crystal & space group & case & functional & remark & result \\
\hline
Al substituting for Co at the coincidence interface of Si-terminated CoSi2(111) with N-terminated wurtzite AlN(000-1) & - & interfacial solute density of one atom per 1.10 nm², 9:13 surface cells in coincidence at 13.9°, AlN side strained by 0.7% and 0.7% & RPBE & not checked against measurements; an idealized interface, with no sites tried inside the AlN & minimum segregation energy over all sites, relative to a substitutional site in bulk CoSi$_2$ (negative if bound) -1.95 eV \\
wurtzite CdS (P63mc) with In on 6.25% of the Cd sites (1.2×10²¹ cm⁻³) & - & periodic array of neutral dopants, at the undoped r2SCAN+rVV10 lattice, no spin-orbit coupling & HSE06 on r2SCAN geometries & not checked against measurements; unreliable, as the coarse k-mesh may polarize the carriers falsely & total magnetic moment per dopant 0.70 μB; local magnetic moment of In 0.15 μB; spin magnetic moment on the atoms coordinating In 0.18 μB \\
Al/β-antimonene (adatom on a free-standing monolayer) & - & - & rev-vdW-DF2 & its spin or shape changed in this method; such values missed their lab check & trap level E$_t$ − E$_v$ (1+/0) -0.12 eV; trap depth E$_c$ − E$_t$ (1+/0) 1.34 eV; position of the +1/0 defect transition level relative to E$_{vac}$ -5.08 eV; trap level E$_t$ − E$_v$ (0/1-) 0.92 eV; trap depth E$_c$ − E$_t$ (0/1-) 0.30 eV; position of the 0/-1 defect transition level relative to E$_{vac}$ -4.04 eV \\
zinc-blende GeSi & - & $\mathrm{Co_{Ge}}$, ordered host, defect in charge state 0, spin 2S = 1 & PBEsol & rough, as its electronic state depends on the k-points & shortest Co–Si interatomic distance 2.21 Å; Co–Si stretching force constant for the nearest Si atom 8.8 eV/Å²; d(Co–Si) for the 2nd–4th nearest Si atoms 2.22 Å; Co–Si stretching force constant for the 2nd to 4th nearest Si atoms 7.9 eV/Å² \\
amorphous indium zinc oxide with an atomic In:Zn ratio of 1:1 & - & O atom (bonded to 2 In and 1 Zn; 3.18 Å from the defect) at interstitial H (charge +1; as a hydroxyl; nearest metals In at 2.6 Å, Zn at 2.6 Å, In at 2.6 Å, In at 2.7 Å and In at 3.2 Å) & HSE06 on r2SCAN geometries & such values missed their lab check; a learned potential made the glass & ¹⁷O quadrupolar coupling constant C_Q 5.44 MHz \\
nitrogen substituting for oxygen together with added fluorine near the amorphous SiO$_2$/amorphous InGaZnO$_4$ interface & - & 1.3 Å deep in a-InGaZnO$_4$, measured from interface 1 & r2SCAN & one site in one model; a metastable level in HSE06; the glass itself may hold the carrier; includes a wider rearrangement of the stack; an unsure charge correction; its depth differs with its charge; the same calculation in HSE06 missed its lab check & (+6/+5) charge transition level above the VBM of amorphous InGaZnO$_4$ 1.05 eV; (+4/+3) charge transition level above the VBM of amorphous InGaZnO$_4$ 1.36 eV; (+3/+2) charge transition level above the VBM of amorphous InGaZnO$_4$ 0.75 eV \\
AlAs & F-43m & recoiling As atom, bonded to 4 Al, 144-atom cell at 0 K, kicked about 3° off [100], 52° from pointing at a bonded neighbour, on a line that passes 1.9 Å from the Al atom 4.3 Å ahead, one trajectory after a recoil of 13.1 eV & r2SCAN molecular dynamics & - & potential energy increase ΔU with respect to the ideal lattice after 6.91 fs 0.82 eV; potential energy increase ΔU with respect to the ideal lattice after 8.91 fs 1.29 eV; potential energy increase ΔU with respect to the ideal lattice after 13.05 fs 2.33 eV; potential energy increase ΔU with respect to the ideal lattice after 19.72 fs 3.69 eV; potential energy increase ΔU with respect to the ideal lattice after 27.12 fs 4.75 eV; potential energy increase ΔU with respect to the ideal lattice after 41.44 fs 7.11 eV \\
pristine (111) facet of Al & - & ordered monolayer of the alkyne C6H10 (R-C≡CH → RCC* + ½ H2, R = butyl), 2-molecule cell, 4.15 molecules/nm² & rev-vdW-DF2 & this kind of calculation missed its lab check; such tilts were far too large & average angle between the molecular tails and the surface normal 67.5 degrees \\
substitutional B on the C site with added H near the SiO$_2$/4H-SiC{0001} interface & - & d = 3.8 Å into 4H-SiC, interface 1: SiO$_2$/Si-face 4H-SiC(0001) & HSE06 & one site in one model; not checked against measurements & H binding energy, interstitial reference 7.0 Å into the 4H-SiC (positive = bound), p-type limit with E$_F$ at the 4H-SiC VBM 1.04 eV; E$_{bind}$(H) w.r.t. H_i 7.0 Å into 4H-SiC, positive if bound, E$_F$ = E$_{midgap}$ of 4H-SiC 1.67 eV \\
amorphous gallium zinc oxide with an atomic Ga:Zn ratio of 5:1 & - & Ga atom (with a share of the trapped electrons; neighbours O at 1.95, 1.97, 2.09 and 2.24 Å; nearest metal Zn at 2.34 Å; 3.68 Å from the defect) at interstitial H (charge -1; as a hydroxyl; nearest metals Zn at 2.5 Å, Ga at 2.5 Å, Zn at 2.6 Å, Ga at 2.8 Å and Ga at 3.0 Å) & r2SCAN & such values missed their lab check; a learned potential made the glass; metals trap two of the electrons & ⁷¹Ga quadrupolar coupling constant C_Q -28.7 MHz; EFG asymmetry parameter η 0.28 \\
the gas-phase ligand exchange YCl3 + Al(N(CH3)2)3 → Y(N(CH3)2)Cl2 + Al(N(CH3)2)2Cl & - & - & collision-limit rate theory on ωB97M-V//ωB97X-D3(BJ) & not checked against measurements; no saddle was found, and the real rate may be far lower; the pair may be trapped as a complex & upper bound on log10(reaction probability per collision) at 100 °C (high-pressure limit) -2.5; upper bound on log10(reaction probability per collision) at 200 °C (high-pressure limit) -1.7; upper bound on log10(reaction probability per collision) at 300 °C (high-pressure limit) -1.2; upper bound on log10(reaction probability per collision) at 400 °C (high-pressure limit) -0.9 \\
HfO$_2$($\bar{1}$11) (monoclinic, hydroxylated, terminal OH 2.3/nm², bridging OH 2.3/nm²) & - & band of the O-H stretch of hydrogen-bonded OH bonded to Hf and In (one mode per cell) at the reacting site after the step O-H* + InMe3 → O-InMe2* + CH4, cell area 1.3 nm² & r2SCAN+rVV10 & such values missed their lab check in r2SCAN+rVV10; noisy force constants; the product may have lower forms; rough for a hydrogen-bonded group & anharmonic wavenumber estimated from a Morse potential 3537 cm-1 \\
4H-SiC & - & $\mathrm{Ru_{Si}}$, h configuration on the Si sublattice, M(q = 0) = 0 μ_B, M(q = -1) = 1 μ_B & HSE06 + one-dimensional multiphonon theory & such values missed their lab check badly, and real capture can be far faster & electron trapping cross-section at room temperature, direct multiphonon mechanism, trap charge 0 before capture 5.8e-15 cm²; electron trapping cross-section at 150 K, direct multiphonon mechanism, trap charge 0 before capture 8e-15 cm²; electron trapping cross-section at 450 K, direct multiphonon mechanism, trap charge 0 before capture 4.9e-15 cm²; C$_n$ (300 K, direct multiphonon capture, defect charge q = 0 before capture) 1.1e-07 cm³/s; E$_a$ of the electron capture cross section around 300 K, defect initially in charge state 0 -0.01 eV \\
BaF$_2$(111) slab & - & reaction Ba* + F* + HCl(g) → BaCl* + HF(g) at a top Ba atom (originally bonded to 7 F), 1.48 nm² surface cell & ωB97M-V//r2SCAN+rVV10 & not checked against measurements & reaction energy ΔE for taking up the ligand -0.33 eV \\
cubic Y$_2$O$_3$ & - & $\mathrm{Fe_{Y}}$, on Y bonded to 6 O at 2.28 Å on average, magnetization 5 μB per cell at charge 0 and 4 μB per cell at charge -1 & HISS & the host also self-traps holes; such values missed their lab check & emission bandwidth at 0 K for hole capture by a center of charge -1 0.63 eV \\
single interstitial Ag atom in a-SiOCN:H with 11% H & - & Fermi level at the middle of the band gap & DD-PBE0 on r2SCAN geometries & not checked against measurements; the glass is a bond-switching model & equilibrium charge state 1 e \\
Ti$_5$Si$_3$ & P6$_3$/mcm & He hopping between interstitial positions, at the highest-energy saddle point for 3D diffusion, He coordinated by 1 Ti and 2 Si & r2SCAN & - & partial charge on helium from Bader analysis -0.20 e; V$_{Bader}$(He) 4.0 Å³ \\
the gas-phase ligand exchange TaCl5 + In(CH3)3 → Ta(CH3)Cl4 + In(CH3)2Cl & - & - & collision theory for hard spheres 5 Å across & not checked against measurements; no saddle was found, and the real rate may be far lower & upper-bound log₁₀[k$_∞$(100 °C)/(cm³ molec⁻¹ s⁻¹)] -9.7; upper-bound log₁₀[k$_∞$(200 °C)/(cm³ molec⁻¹ s⁻¹)] -9.6; upper-bound log₁₀[k$_∞$(300 °C)/(cm³ molec⁻¹ s⁻¹)] -9.6; upper-bound log₁₀[k$_∞$(400 °C)/(cm³ molec⁻¹ s⁻¹)] -9.6 \\
breaking of the Ga-Sb bond in a cluster model of GaSb, Ga(OH)$_2$(H$_2$O)-SbH$_2$, on reaction with HBr in the aqueous phase & - & 3 additional explicit water molecules, 1 M preassociated etchant, incoming ligand binds to the metal first & ωB97M-V/C-PCM//B3LYP-D4 & this method missed its lab check; the change with temperature is unreliable; the metal has fewer neighbors than in many solids, so may react far more easily than its film; the metal may hold too few waters; ωB97M-V's barriers on metals are below measured ones & log10 of the per-bond transition state theory rate in s⁻¹ at 80 °C with 1 M preformed etchant complex -5.0 \\
amorphous indium gallium oxide with an atomic In:Ga ratio of 1:2 & - & Ga atom (bonded to 4 O; to 5 O without the defect; 2.22 Å from the defect) at an O vacancy holding one H (charge +1; as H on metal; the missing O was bonded to 1 In and 3 Ga; nearest metals Ga at 1.9 Å, Ga at 1.9 Å, Ga at 2.2 Å, In at 2.3 Å and Ga at 3.4 Å) & HSE06 on r2SCAN geometries & such values missed their lab check; a learned potential made the glass; the sign means little, as η is near 1 & ⁷¹Ga quadrupolar coupling constant C_Q -20.7 MHz \\
the reaction Si3H8* → SiH3SiH2SiH2* + H* on Si-terminated Mo3Si(110) precovered with 17.0 O per nm² & - & 1.35 nm² cell & harmonic transition-state theory on optB88-vdW//rev-vdW-DF2 & the same calculation in rev-vdW-DF2 missed its lab check on clean surfaces' barriers; the layer has a lower arrangement that the search missed; the surface itself rearranges; counts from the reactant's rearranged layer; the top may be too high, as its layer is in a higher form than the reactant's; the search may have missed a lower arrangement of the layer; may include a further rebuilding of the surface; a lower path, on which other bonds change too, may exist & log10 of the unblocked reaction probability per gas-surface encounter at 300 °C (no blocking by the layer) -8.7 \\
Ge & Fd$\bar{3}$m & In substituting for Ge at an undissociated screw dislocation, Burgers vector 1/2⟨110⟩, line along ⟨110⟩, core structure: glide set, reconstructed with a double period, one defect per 16.1 Å of line & HSE06 on r2SCAN geometries & the same calculation in r2SCAN missed its lab check in Si; the clean core has a lower form, which was corrected for; an electronic state is unsure & binding energy to the dislocation (positive = attractive) at a Fermi level 0.17 eV above the VBM 0.39 eV; binding energy to the dislocation (positive = attractive) at a Fermi level 0.42 eV above the VBM 0.39 eV \\
bare NiAl(110) & - & ordered monolayer of the phosphonic acid C6H7O3P (R-PO(OH)2 → RPO3H* + ½ H2, R = phenyl) & optB88-vdW on rev-vdW-DF2 geometries & not checked against measurements; a small difference, which magnifies errors & differential reaction energy per molecule from 3.46 to 4.33 molecules/nm² (negative = favorable) -2.8 eV \\
dried amorphous SiO2, with strained, exposed Si and 1.4 free OH per nm² & - & C atom (bonded to 3 H and C; 1.1 Å above the adsorbate-free surface's top heavy atom; one of 2 alike) of intact adsorbed SiH2(NEt2)2, coverage 0.69 per nm² & HSE06 ΔSCF on r2SCAN+rVV10 geometries & its lab check passed, but had no case like this; one small patch, and a learned potential made the glass; the surface is metastable, as it has a lower form; at best metastable, as a reacted form is lower & E$_B$(C 1s) (adsorbate-free surface E$_{vac}$ = 0, calibrated to one experimental line) 290.71 eV \\
bixbyite In2O3 & Ia-3 & N on O's site, net spin 0 μB at charge +5 and 1 μB at charge +4 & HSE06 & it has rearranged away from the named sites; an unsure charge correction; the same atoms are lower as another defect; such energies were too low in their lab check & classical (Franck-Condon) emission energy for radiative electron capture at charge +5 0.99 eV \\
orthorhombic Sb$_2$Se$_3$ & Pnma & $\mathrm{Pd_{Sb}}$, substitutional on Wyckoff letter c (multiplicity 4), selenium coordination number 5, mean neighbour distance 2.84 Å & DD-RSH-CAM & less sure for a partly filled d or f shell; a charge may not be stable & trap level E$_t$ − E$_v$ (1-/3-) 1.10 eV; trap depth E$_c$ − E$_t$ (1-/3-) 0.27 eV \\
zinc-blende GaAs & F$\bar{4}$3m & ($\mathrm{V_{Ga}}$–$\mathrm{H_{i}}$) defect complex, N↑ − N↓ equivalent to 2 μB at q = 0 and 1 μB at q = -1 & HISS & the spin is unsure & generalised configuration coordinate offset ΔQ between the 0 and -1 charge states 4.14 amu^½ Å; max. atomic displacement, 0/-1 0.35 Å \\
gaseous GaMe(NH2)2 & - & name: diamido(methyl)gallium & G0W0@ωB97X-D3(BJ)//ωB97X-D3(BJ) & not checked against measurements & binding energy of occupied level 2, counted from the highest, with levels of like energy grouped 9.9 eV; binding energy of occupied level 3, counted from the highest, with levels of like energy grouped 10.8 eV; binding energy of occupied level 4, counted from the highest, with levels of like energy grouped 12.5 eV; binding energy of occupied level 5, counted from the highest, with levels of like energy grouped 14.1 eV; binding energy of occupied level 6, counted from the highest, with levels of like energy grouped 15.4 eV; binding energy of occupied level 7, counted from the highest, with levels of like energy grouped 16.1 eV \\
amorphous oxide with a metal composition of In:Ga:Zn = 2:1:2 & - & Ga atom (neighbours O at 1.91, 1.93, 1.94 and 2.08 Å; H at 1.68 Å; nearest metal In at 2.96 Å; 1.58 Å from the defect) at an O vacancy holding one H (charge 0; as H on metal; the missing O was bonded to 2 In and 1 Ga; nearest metals Ga at 1.6 Å, In at 1.7 Å, Ga at 3.3 Å, In at 3.4 Å and Zn at 3.5 Å) & r2SCAN & not checked against measurements; a learned potential made the glass; it may ionize in a larger cell; this method's Ga and In couplings were 30 to 70% too small in two measured radicals; the isotropic part lacks core polarization; this form is never the stable one in HSE06 & A$_{iso}$(⁶⁹Ga) -102 MHz; smallest-magnitude ⁶⁹Ga A-tensor principal value -89.0 MHz; ⁶⁹Ga hyperfine tensor eigenvalue of second-largest magnitude -109 MHz; ⁶⁹Ga hyperfine coupling A$_{zz}$ (largest-magnitude principal value) -110 MHz \\
the gas-phase dissociative ionization e⁻ + Ti(OMe)3(OSiMe3) → Ti(OMe)2(OSiMe3) + OCH3⁺ (rearranged) + 2 e⁻ & - & - & PBE0-D3(BJ)//ωB97X-D3(BJ) & not checked against measurements & thermochemical onset at 0 K 11.25 eV \\
amorphous oxide with a metal composition of In:Ga:Zn = 4:2:3 & - & nearest metal to an H on metal at an O vacancy holding one H (charge -1; with two electrons trapped on metals) & LAK on r2SCAN geometries & such values missed their lab check, which had only other elements; a learned potential made the glass; most sites may ionize in a larger cell; some sites include a lasting rearrangement of the glass; most sites are probably less stable than at charge +1 & mean absolute nuclear quadrupole coupling constant C_Q of indium-115 across 6 sites where that atom is indium 225 MHz; lowest absolute value of C_Q(¹¹⁵In) across 6 sites occupied by indium 150 MHz; upper end of the range of ¹¹⁵In C_Q magnitudes at 6 indium sites 315 MHz; site-to-site variation in the absolute ¹¹⁵In quadrupole coupling constant C_Q (1σ, 6 indium sites) 68 MHz \\
an extra Ti atom in amorphous Ga2O3 & - & charge +4, Fermi level at mid-gap, mean over cells' lowest sites & HSE06 on r2SCAN geometries & not checked against measurements; a learned potential made the glass & solution energy referenced to the isolated Ti atom -11.85 eV \\